With r²SCAN, we obtain for the (110) surface of HfTi2Zn3 in P4/mmm (8.9 Å film) a mean nearest-neighbour distance of 2.715 Å, a geometric slab thickness excluding atomic radii of 6.899 Å and a minimum atomic pair distance r$_{min}$ of 2.683 Å.